First-principles data

formula & symmetry & system & method & result \\
\hline
MgInSb & R3m & biaxially strained by -2.4% in the (0001) plane & r²SCAN & unit cell dimension a 4.340 Å; c 29.84 Å; calculated density 5.340 g cm⁻³; average nearest-neighbour interatomic distance 2.941 Å; shortest Sb nearest-neighbour distance 2.916 Å; longest center-to-vertex distance in the Sb coordination polyhedron 3.297 Å \\
FeLuSi & Pnma & - & PBEsol+DMFT & largest persistent d-electron local moment in the paramagnet 0.439 μ_B; largest instantaneous d-electron local moment 1.776 μ_B; quasiparticle mass renormalisation 1.407 \\